| formula | space group | system | method | result |
|---|---|---|---|---|
| MgCdS2 | Pmc21 | - | DFT-PBEsol | V/N 23.6 Å³/atom |
| Co4 Ga3 Sn1 | R-3m | neutral antisite Co on the Ga sublattice (CoGa) (8-fold site), supercell of 32 atoms | DFT-PBEsol | density of states within about 0.4 eV of the Fermi energy 0.688 states/eV per atom; spin polarization near the Fermi level -10.06 %; cell spin magnetic moment 10.15 Bohr magnetons; maximum site-projected spin moment 1.664 Bohr magnetons |
| Pt1 Se8 Sn1 Ta2 | P3m1 | neutral Ta monovacancy (VTa) (site 1 of 2), 36-atom host supercell, chemical potentials taken from the elemental phases | rev-vdW-DF2 | energy of formation 2.98 eV |
| Mo1 Rh2 Ti3(10-10) surface | P-3m1 | film 11.3 angstroms in thickness | DFT-r2SCAN | density of states within about 0.2 eV of the Fermi energy 0.555 states/eV per atom |